compound  symmetry  system  method  remark  result
a-In–Ga–Zn–O with cation ratio In:Ga:Zn = 1:3:6  -  O atom (bonded to 2 Ga and 2 Zn; 2.49 Å from the defect) at an O vacancy holding one H (charge +1; as H on metal; the missing O was bonded to 2 Ga and 2 Zn; nearest metals Ga at 1.8 Å, Ga at 2.3 Å, Zn at 2.3 Å, Zn at 2.5 Å and Zn at 3.2 Å)  r2SCAN  not checked against measurements; a learned potential made the glass; without the cell's charged background, about 0.2 eV higher per unit of positive charge; with the core hole its sign may differ  initial-state O 1s core-level binding energy shift relative to the O average in the defect-free film 0.75 eV; initial-state oxygen 1s core-electron binding energy minus that of the same atom without the defect 0.36 eV
wurtzite aluminum nitride  P63mc  Al_N, charge -1, spin 1/2, about Cs symmetry, nucleus: Al with 3 N at 1.87 to 1.91 Å and 1 Al at 2.27 Å, 2.27 Å from the atom with the most spin, mean of 2 alike  PBEsol on HSE06 geometries  -  ²⁷Al nuclear quadrupole coupling constant (NQCC) 2.66 MHz; atomic spin population (Voronoi partitioning) 0.144 electrons